Computed values

compound & symmetry & method & high-energy cut-off of the phonon spectrum [meV] \\
\hline
Ni$_{2}$BaP$_{2}$ & I4/mmm & DFT (r2SCAN) & 42 \\